Computed values

transition-state theory on HSE06-D3(BJ)//r2SCAN+rVV10 run on a-SiO2 with a surface OH coverage of 4.1 per nm², reaction O-H* + Ru(chd)(CO)3 → O-Ru(CO)3(chd·H)* (Ru(chd)(CO)3 = tricarbonyl(1,3-cyclohexadiene)ruthenium) at a full inhibitor layer of trimethoxy(propyl)silane (bound by Si(nPr)(OMe)3 + H* → SiC5H13O2* + CH4O; 2.8 per nm²), surface cell area 1.45 nm², p = 10 Pa (remark: not checked against measurements; from a constrained structure, not a true saddle; one patch of a glass that a learned potential made; the slab has a lower form; with estimated vibrations) finished: log10(k/s⁻¹) from the adsorbed state at 250 °C = -46.7
transition-state theory on rev-vdW-DF2//r2SCAN+rVV10 run on bare Mo(110), reaction Ru(EtCp)2 → Ru(EtCp)* + EtCp* (Ru(EtCp)2 = bis(ethylcyclopentadienyl)ruthenium) at a full inhibitor layer of acetylacetone (enol) (bound by Hacac → C5H7O2* + ½ H2; 3.3 per nm²), 1.54 nm² cell, gas at 10 Pa (remark: not checked against measurements; a surface atom is drawn up, over an unknown barrier; from a constrained structure, not a true saddle; its electronic state is in doubt; with estimated vibrations) finished: log10(k/s⁻¹) from the adsorbed state at 250 °C = -49.2